DFT results

Within PBEsol ΔSCF on r2SCAN+rVV10 geometries, a Ge atom (bonded to 4 Cl) of intact adsorbed GeCl4 on Ru(0001)-(2×2) with 0.25 ML of O in hcp sites (0.99 nm⁻² coverage) (remark: not checked against measurements; a 3p hole stands in for the 3d one; at best metastable, as a reacted form is lower) is found to have an EB(Ge 3d5/2) + Φ(adsorbate-free surface) − EB(Ge 3d5/2 of Ge bonded to 4 Cl in gas-phase GeCl4) of -2.72 eV.